Calculated properties

When ZrNbCSn (#164) is calculated with r2SCAN+D3(BJ)-ATM, the density of electronic states g(E) within roughly 0.2 eV on either side of the Fermi level is 0.376 states/eV per atom.

When IrPtNiSi$_3$ (#160) is calculated with hybrid DFT (HSE06), the density of electronic states g(E) within roughly 0.2 eV on either side of the Fermi level is 0.349 states/eV per atom, the G$_{Hill}$ is 32.33 GPa, the Young's modulus (Voigt–Reuss–Hill average) is 90.61 GPa, the C11 is 193.7 GPa, the C12 is 149.2 GPa and the C13 is 109.7 GPa.

We ran mBEEF on IrCuAl$_3$ (#107) and found that its density of electronic states g(E) within roughly 0.2 eV on either side of the Fermi level is 0.319 states/eV per atom.

We ran vdW-DF-cx on ZrNbSe4 (P2/m) and found that its density of electronic states g(E) within roughly 0.2 eV on either side of the Fermi level is 0.454 states/eV per atom.

We ran PBEsol+SOC on CaCo2O6 (P-31m) (+2.25% uniaxial strain along [11-20]) and found that its density of electronic states g(E) within roughly 0.2 eV on either side of the Fermi level is 0.536 states/eV per atom, its largest atomic spin magnetic moment is 1.094 Bohr magnetons and its maximum absolute local orbital moment is 0.035 Bohr magnetons.

When CuIn4Sb (C2/m) (on the lattice of AgIn4Sb) is calculated with hybrid DFT (HSE06), the density of electronic states g(E) within roughly 0.2 eV on either side of the Fermi level is 0.399 states/eV per atom.

We ran MVS on Tl$_3$H$_2$F (#139) (fixed K$_3$H$_2$F cell) and found that its density of electronic states g(E) within roughly 0.2 eV on either side of the Fermi level is 0.113 states/eV per atom.

We ran hybrid DFT (HSE06) on CdPdAu$_6$ (#139) and found that its density of electronic states g(E) within roughly 0.2 eV on either side of the Fermi level is 0.286 states/eV per atom.